Computed values

r2SCAN+U predicts that double perovskite Mn₂FeReO₆ has an atomic volume of 11 A^3/atom.
r²SCAN predicts that Hf3 Os2 P3 Rh1 (Amm2, No. 38) has a total magnetic moment per atom of 0.0 μB/atom.
r2SCAN+U gives Br2 Cr1 F2 K1 (P2/c, No. 13) (remark: the magnetic order is undecided) a total magnetic moment per atom of 0.5 μB/atom.
PBE gives ZnGa₂O₄ spinel an atomic volume of 11 A^3/atom.
r²SCAN gives Bi2 Ca1 Mg1 Mn1 (P-3m1, No. 164) a total magnetic moment per atom of 0.0 μB/atom.
r²SCAN gives MnTe2 (R-3m) a density of 6.12 g cm⁻³, an energy above the convex hull of competing phases of 10 meV atom⁻¹, an E_coh of 2.98 eV per atom and a total DOS at the Fermi energy of 0.44 per eV per atom. Measurements on MnTe2 (Pa-3) find a density of 6.15 g/cm³ (from lattice constant).
r2SCAN+rVV10 predicts that Cu1 Na1 S3 Si1 (P2₁, No. 4) has a total magnetic moment per atom of 0.0 μB/atom.
r²SCAN gives S8 Ti5 (C2/m, No. 12) an atomic volume of 18 A^3/atom.
an optimally tuned hybrid (PBE-based) gives B2 Ba1 F2 O3 (P31m, No. 157) a tuned SR EXX fraction of 35.8 % and a spread Ω of the Wannier function used in the optimal tuning of 0.92 Å².
r²SCAN predicts that Ge5 La3 Ni1 (R32, No. 155) has an atomic volume of 23 A^3/atom.
r2SCAN+rVV10 predicts that Ba1 C1 Cs1 F1 O3 (P-6m2, No. 187) has a density of 4.27 g cm⁻³ and an E_coh of 5.50 eV per atom.
r²SCAN predicts that Cr1 Cs2 Mn2 Se4 (Ibam, No. 72) has an atomic volume of 30 A^3/atom.
PBEsol+DMFT at 600 K, paramagnetic predicts that Co2 O4 Si1 (Fd-3m, No. 227) (double counting: following, kelvin: 600) has a paramagnetic DFT+DMFT gap of 4.2 eV, a largest long-lived local moment along one axis in paramagnetic DMFT of 2.9 μB and a largest instantaneous local magnetic moment along one axis from DMFT of 2.89 μB.
r²SCAN predicts that CdAuF7 (P-1) has a density of 6.31 g cm⁻³, an energy above the convex hull of competing phases of 14 meV atom⁻¹ and an E_coh of 2.69 eV per atom.
r²SCAN gives Co1 Ge1 Lu1 (Pnma, No. 62) a total magnetic moment per atom of 0.0 μB/atom.
r²SCAN predicts that Ir2 Li2 O7 Sr1 (I4/mmm, No. 139) has an atomic volume of 11 A^3/atom.